According to r2SCAN meta-GGA, La2Pd4GaSb3 (space group P-4m2) has an elastic constant C11 of 148 GPa, an elastic constant C12 of 66.3 GPa, an elastic constant C13 of 91.2 GPa, an elastic constant C33 of 140 GPa and an elastic constant C66 of 30.0 GPa. At the r2SCAN meta-GGA level, PrRuSi₂ (space group P2₁/m, no. 11) shows an elastic constant C46 of -3.5 GPa. According to r²SCAN+rVV10, Cu₂O(SeO₃)₂ (space group Pba2, no. 32) has an elastic constant C11 of 93.7 GPa, an elastic constant C12 of 39.5 GPa, an elastic constant C13 of 6.9 GPa, an elastic constant C22 of 188 GPa, an elastic constant C23 of 40.0 GPa and an elastic constant C33 of 51.8 GPa. According to r²SCAN+U, LaYTi₂O₆ (space group Pmc2₁, no. 26) has an elastic constant C44 of 76.7 GPa, an elastic constant C55 of 83.0 GPa and an elastic constant C66 of 83.6 GPa. At the r²SCAN+U level, clinopyroxene CaFeGe₂O₆ shows an elastic constant C44 of 51.5 GPa, an elastic constant C55 of 36.6 GPa, an elastic constant C66 of 24.5 GPa, an elastic constant C15 of 12.3 GPa, an elastic constant C25 of 2.5 GPa and an elastic constant C35 of 12.6 GPa. According to r2SCAN meta-GGA, Ca2LaIrO6 (space group P21/c) has an elastic constant C44 of 42.9 GPa, an elastic constant C55 of 43.8 GPa, an elastic constant C66 of 62.9 GPa, an elastic constant C15 of 0.7 GPa, an elastic constant C25 of 17.2 GPa and an elastic constant C35 of -9.1 GPa. According to r²SCAN+rVV10, Ba₁₂P₅N₂ (space group C2/m, no. 12) has an elastic constant C11 of 48.7 GPa, an elastic constant C12 of 19.0 GPa, an elastic constant C13 of 25.3 GPa, an elastic constant C22 of 52.6 GPa, an elastic constant C23 of 19.9 GPa and an elastic constant C33 of 51.9 GPa. At the r2SCAN meta-GGA level, SnGeAs2 (space group Ima2) shows an elastic constant C11 of 167 GPa, an elastic constant C12 of 44.3 GPa, an elastic constant C13 of 23.2 GPa, an elastic constant C22 of 165 GPa, an elastic constant C23 of 20.5 GPa and an elastic constant C33 of 98.5 GPa. According to r²SCAN+rVV10, La₄AuSe₂S (space group P2/m, no. 10) has an elastic constant C11 of 108 GPa, an elastic constant C12 of 48.0 GPa, an elastic constant C13 of 56.3 GPa, an elastic constant C22 of 112 GPa, an elastic constant C23 of 60.8 GPa and an elastic constant C33 of 98.8 GPa. According to r2SCAN meta-GGA, Ag₄CdGe₂S₇ (space group Cc, no. 9) has an elastic constant C46 of 0.5 GPa. At the r2SCAN meta-GGA level, V₁₂Pt₃Al (space group Pmmm, no. 47) shows an elastic constant C11 of 395 GPa, an elastic constant C12 of 94.9 GPa, an elastic constant C13 of 99.8 GPa, an elastic constant C22 of 396 GPa, an elastic constant C23 of 106 GPa and an elastic constant C33 of 396 GPa. According to r2SCAN meta-GGA, CdO (space group P6₃mc, no. 186) has an elastic constant C11 of 135 GPa, an elastic constant C12 of 106 GPa, an elastic constant C13 of 90.7 GPa, an elastic constant C33 of 128 GPa and an elastic constant C44 of 15.6 GPa. At the r2SCAN meta-GGA level, CaPt₂Zn₂ (space group I4/mmm, no. 139) shows an elastic constant C11 of 145 GPa, an elastic constant C12 of 64.3 GPa, an elastic constant C13 of 99.8 GPa, an elastic constant C33 of 202 GPa, an elastic constant C44 of 36.4 GPa and an elastic constant C66 of 39.5 GPa. According to r²SCAN+rVV10, AsP₃ (space group Cm, no. 8) has an elastic constant C44 of 57.0 GPa, an elastic constant C55 of 5.4 GPa, an elastic constant C66 of 14.8 GPa, an elastic constant C15 of -0.3 GPa, an elastic constant C25 of -1.5 GPa and an elastic constant C35 of 1.8 GPa. At the r²SCAN+U level, Ba₄Mn₃O₇(BO₃) (space group Amm2, no. 38) shows an elastic constant C11 of 227 GPa, an elastic constant C12 of 77.7 GPa, an elastic constant C13 of 88.3 GPa, an elastic constant C22 of 164 GPa, an elastic constant C23 of 74.8 GPa and an elastic constant C33 of 199 GPa. At the r2SCAN meta-GGA level, TaAlB₄ (space group Immm, no. 71) shows an elastic constant C11 of 617 GPa, an elastic constant C12 of 123 GPa, an elastic constant C13 of 91.6 GPa, an elastic constant C22 of 628 GPa, an elastic constant C23 of 122 GPa and an elastic constant C33 of 394 GPa.